Q: What does PBE give for GeSi3 (P3m1, #156) (-1.6% uniaxial strain along [0001])?
A: The frequency of the lowest Γ-point optical mode (negative values denote imaginary frequencies) is 80.64 cm^-1.